At the LAK on r2SCAN geometries level, an O atom (bonded to 2 In and 2 Zn at 1.98 to 2.16 Å) in a-InGaZnO4 (cooling rate 3 K/ps) (defect-free, quenched sample 8) (remark: such values missed their lab check; a learned potential made the glass) shows a nuclear quadrupole coupling constant C_Q of ¹⁷O of -2.37 MHz.